Computed values

r2SCAN+rVV10 run on clean Si(001)-(2×1) capped with a single atomic layer of As, reaction N (adatom) + As (top layer) → N (top layer) + As (adatom) (incorporation of an adatom), 2.36 nm² cell finished: mean length of the bonds between the nitrogen adatom and neighbouring substrate atoms = 1.81 Å, mean length of the bonds between nitrogen in the uppermost layer and neighbouring host atoms = 1.83 Å